r2SCAN molecular dynamics run on H/Si(111) at 1 ML on top Si sites with 5.2 H atoms per nm² swapped for Br, one impact of a neutral 25 eV Ar atom, incident at 0° to the surface normal, trajectory 0.73 Å from Br (height 2.2 Å above the top) and 0.72 Å from a top-level Si, 0 K slab, snapshot at peak projectile force (remark: one trajectory, not a mean) finished: force on the incident particle = 42.2 eV/Å, projectile–nearest Br distance = 1.64 angstrom, vertical distance of the projectile below the host's top atom (negative above it) = -3.45 angstrom, projectile kinetic energy Ek = 6.32 eV